Calculated properties

| Formula | Symmetry | Case | Theory | Remark | Result |
|---|---|---|---|---|---|
| B-Nb2O5 | C2/c | Bi on Nb's site | DD-RSH-CAM | spin-orbit coupling matters here, and is left out | (1+/0) defect level above the top of the valence band 1.53 eV; (1+/0) defect level below the bottom of the conduction band 3.29 eV; (0/2−) defect level above the top of the valence band 2.79 eV; (0/2−) defect level below the bottom of the conduction band 2.03 eV |
| 4H-SiC | - | Mg–Mg complex (Mg_Si–Mg_Si), charge-state-specific ground-state geometry | r²SCAN | the spin is unsure; not checked against measurements | (1+/0) defect level above the top of the valence band 0.11 eV; dε(+1/0)/dP, referenced to the VBM -1 meV/GPa; pressure coefficient of EC − ε(+1/0) 3 meV/GPa |
| single interstitial Fe atom in a-HfO2 | - | cell average, taking the minimum-energy configuration from each cell | DD-PBE0 on r²SCAN geometries | not checked against measurements; a learned potential made the glass | (3+/2+) defect level above the top of the valence band 2.36 eV; (2+/1+) defect level above the top of the valence band 4.13 eV |
| alpha-quartz SiO2 | P3221 | vacancy of Si next to interstitial H, net spin 1 μB at charge 0 and 0 μB at charge -1, in a metastable form at charge 0 and -1 | r²SCAN | this method missed its lab check | (0/1−) defect level above the top of the valence band 2.07 eV; (0/1−) defect level below the bottom of the conduction band 4.54 eV |
| single interstitial Rh atom in a-MgSiO3 | - | cell average, taking the minimum-energy configuration from each cell | r²SCAN+rVV10 on r²SCAN geometries | not checked against measurements; a learned potential made the glass | (3+/2+) defect level above the top of the valence band 0.89 eV; (2+/1+) defect level above the top of the valence band 1.06 eV; (1+/0) defect level above the top of the valence band 2.74 eV; (0/1−) defect level above the top of the valence band 2.83 eV |
| rutile TiO2 | - | substitutional Cu on the Ti site, overall spin moment 2 μB when the defect charge is -1, 1 μB when it is -2 | HISS | depends on the cell's size; this method missed its lab check | (1−/2−) defect level above the top of the valence band 1.11 eV; (1−/2−) defect level below the bottom of the conduction band 3.04 eV |
| m-HfO2 | - | interstitial Ni, overall spin moment 0 μB when the defect charge is 0, 1 μB when it is -1 | r²SCAN | one charge is never the lowest (negative U); one charge would lose its carrier to a band; this method missed its lab check | (0/1−) defect level above the top of the valence band 4.62 eV; (0/1−) defect level below the bottom of the conduction band -0.04 eV |
| Ga7AlAs8 | F-43m, #216 | substitutional Mg on the Ga site, ordered-alloy host, Wyckoff position 24g, coordinated by 4 As atoms (mean bond length 2.46 Å) | r²SCAN with HSE06 band edges + a hydrogenic model with r²SCAN's band mass | spin-orbit coupling matters here, and is left out; this method missed its lab check | (0/1−) defect level above the top of the valence band 0.04 eV; (0/1−) defect level below the bottom of the conduction band 1.45 eV |
| rhombohedral Bi2Se3 | R-3m, #166 | interstitial Li | HSE06 + a hydrogenic model with r²SCAN's band mass | a lower state may be missing; spin-orbit coupling matters here, and is left out; this method missed its lab check | (1+/0) defect level above the top of the valence band 0.84 eV; (1+/0) defect level below the bottom of the conduction band 0.00 eV |
| α-TeO2 | P41212 | Pd on Te's site | G0W0@r²SCAN + r²SCAN relaxation energies | less sure for a partly filled d or f shell; the host's gap may be too narrow; not converged with the cell's size; not checked against measurements | (1+/0) defect level above the top of the valence band 0.77 eV; (0/1−) defect level above the top of the valence band 1.14 eV; (1−/2−) defect level above the top of the valence band 1.60 eV; (2−/3−) defect level above the top of the valence band 3.41 eV |
| argutite (GeO2) | - | vacancy on the O sublattice, overall spin moment 1 μB when the defect charge is +1, 0 μB when it is 0 | HSE | one charge is never the lowest (negative U) | (1+/0) defect level above the top of the valence band 2.53 eV; (1+/0) defect level below the bottom of the conduction band 1.25 eV |
| rhombohedral LaAlO3 | R-3c, #167 | interstitial As | G0W0@r²SCAN + r²SCAN relaxation energies | a lower state may be missing; r2SCAN misplaces the host's 4f levels; the host's gap may be too narrow; not converged with the cell's size; not checked against measurements | (3+/1+) defect level above the top of the valence band 2.69 eV |
| galena (PbS) | Fm-3m | Cl on S's site | DD-RSH-CAM + a hydrogenic model with r²SCAN's band mass | spin-orbit coupling matters here, and is left out; this method missed its lab check | (1+/0) defect level above the top of the valence band 0.59 eV; (1+/0) defect level below the bottom of the conduction band 0.00 eV |
| InGaZnO4 | P2/m | Al on Zn's site next to a vacancy of Zn, with its cations ordered, net spin 1 μB at charge 0 and 0 μB at charge -1 | HISS | one charge is never the lowest (negative U); this method missed its lab check | (0/1−) defect level above the top of the valence band 1.40 eV; (0/1−) defect level below the bottom of the conduction band 2.64 eV |
| BN | F-43m, #216 | Si–S complex (Si_B–S_N), charge-state-specific ground-state geometry | DD-r²SCAN | the pair may not be bound; not checked against measurements | (1+/0) defect level above the top of the valence band 5.27 eV; dε(+1/0)/dP, referenced to the VBM 13 meV/GPa; pressure coefficient of EC − ε(+1/0) -10 meV/GPa |
| MgAl2O4 spinel | Fd-3m, #227 | interstitial Ar | r²SCAN with HSE06 band edges | a lower state may be missing; the carriers may be the host's own; the host's gap may be too narrow; the carriers probably lie mostly on the host's atoms | (2+/1+) defect level above the top of the valence band 2.44 eV; (2+/1+) defect level below the bottom of the conduction band 4.74 eV |
| cubic BAs | F-43m, #216 | interstitial Ar | G0W0@r²SCAN + r²SCAN relaxation energies | the carriers may be the host's own; a lower state may be missing; not converged with the cell's size; not checked against measurements | (1+/0) defect level above the top of the valence band 0.79 eV |
| InAl3As4 | P-43m | Pt on In's site, an ordered alloy | HSE | spin-orbit coupling matters here, and is left out; less sure for a partly filled d or f shell; a charge may not be stable | (2−/3−) defect level above the top of the valence band 2.06 eV; (2−/3−) defect level below the bottom of the conduction band 0.09 eV |
| Si | - | Fe–Ga complex (Fe_i–Ga_Si), overall spin moment 4 μB when the defect charge is +1, 3 μB when it is 0 | r²SCAN | this method missed its lab check | (1+/0) defect level above the top of the valence band 0.02 eV; (1+/0) defect level below the bottom of the conduction band 0.75 eV |
| β-Ga2O3 | C2/m, #12 | substitutional Cd on the Ga site, gallium site having 6 oxygen neighbours, mean distance 2.00 Å, excess of spin-up over spin-down worth 2 μB at charge +1 and 1 μB at charge 0 | DD-r²SCAN | - | (1+/0) defect level above the top of the valence band 1.29 eV; (1+/0) defect level below the bottom of the conduction band 4.25 eV |
| Ga3AlP4 | P-43m, #215 | substitutional Ba on the Al site, ordered alloy | DD-RSH-CAM | this method missed its lab check | (1+/0) defect level above the top of the valence band 0.47 eV; (1+/0) defect level below the bottom of the conduction band 1.90 eV; (0/1−) defect level above the top of the valence band 0.98 eV; (0/1−) defect level below the bottom of the conduction band 1.39 eV |
| luzonite Ga3AlAs4 | P-43m, #215 | interstitial Mo, ordered alloy | r²SCAN with HSE06 band edges | a lower state may be missing; less sure for a partly filled d or f shell | (2+/1+) defect level above the top of the valence band 0.36 eV; (2+/1+) defect level below the bottom of the conduction band 1.31 eV; (1+/0) defect level above the top of the valence band 0.82 eV; (1+/0) defect level below the bottom of the conduction band 0.85 eV |
| GaN | - | N–Si complex (N_i–Si_Ga), charge-state-specific ground-state geometry | r²SCAN | the pair may not be bound; not checked against measurements | (2+/1+) defect level above the top of the valence band 0.53 eV; dε(+2/+1)/dP, referenced to the VBM -12 meV/GPa; pressure coefficient of EC − ε(+2/+1) 47 meV/GPa |
| AlAs | - | interstitial H, overall spin moment 0 μB when the defect charge is +1, 1 μB when it is 0 | HSE | one charge is never the lowest (negative U) | (1+/0) defect level above the top of the valence band 1.60 eV; (1+/0) defect level below the bottom of the conduction band 0.48 eV |
| CuAu-type InGaAs2 | - | vacancy–S complex (V_In–S_As), ordered alloy, ground-state structure in each charge state | DD-r²SCAN | the spin is unsure; not checked against measurements | (0/1−) defect level above the top of the valence band 0.15 eV; dε(0/-1)/dP, referenced to the VBM -34 meV/GPa; pressure coefficient of EC − ε(0/-1) 133 meV/GPa |
| InAl3P4 | P-43m, #215 | interstitial B, ordered alloy | G0W0@r²SCAN + r²SCAN relaxation energies | a lower state may be missing; the host's gap may be too narrow; not converged with the cell's size; not checked against measurements | (1+/0) defect level above the top of the valence band 1.94 eV; (0/1−) defect level above the top of the valence band 2.08 eV |
| single interstitial La atom in a-Si4O5N2 | - | cell average, taking the minimum-energy configuration from each cell | DD-PBE0 on r²SCAN geometries | not checked against measurements; a learned potential made the glass | (3+/1+) defect level above the top of the valence band 2.74 eV |
| wurtzite AlN | P63mc | Ca on Al's site next to a vacancy of Al, net spin 0 μB at charge 0 and 1 μB at charge -1 | r²SCAN | the spin is unsure; this method missed its lab check | (0/1−) defect level above the top of the valence band 1.44 eV; (0/1−) defect level below the bottom of the conduction band 3.47 eV |
| ZrSiO4 | I41/amd | Mo on Zr's site | r²SCAN with HSE06 band edges | less sure for a partly filled d or f shell; the host's gap may be too narrow | (2+/1+) defect level above the top of the valence band 1.97 eV; (2+/1+) defect level below the bottom of the conduction band 4.48 eV; (1+/0) defect level above the top of the valence band 3.14 eV; (1+/0) defect level below the bottom of the conduction band 3.31 eV; (0/1−) defect level above the top of the valence band 4.38 eV; (0/1−) defect level below the bottom of the conduction band 2.06 eV |
| InAlP2 | P-4m2, #115 | substitutional Ag on the In site | DD-RSH-CAM | less sure for a partly filled d or f shell | (1+/0) defect level above the top of the valence band 0.19 eV; (1+/0) defect level below the bottom of the conduction band 2.18 eV; (0/1−) defect level above the top of the valence band 0.60 eV; (0/1−) defect level below the bottom of the conduction band 1.78 eV; (1−/2−) defect level above the top of the valence band 1.08 eV; (1−/2−) defect level below the bottom of the conduction band 1.29 eV |
| MgZnSe2 | P-4m2, #115 | substitutional Ag on the Zn site, ordered alloy | r²SCAN+rVV10 with HSE06 band edges + a polaron self-interaction correction | less sure for a partly filled d or f shell; may be too deep; the host's gap may be too narrow; this method missed its lab check | (0/1−) defect level above the top of the valence band 1.08 eV; (0/1−) defect level below the bottom of the conduction band 1.86 eV |
| wurtzite CdS | P63mc | Gd on Cd's site | r²SCAN+rVV10 with HSE06 band edges + a hydrogenic model with r²SCAN's band mass | this method missed its lab check; 4f levels left out | (1+/0) defect level above the top of the valence band 2.20 eV; (1+/0) defect level below the bottom of the conduction band 0.03 eV |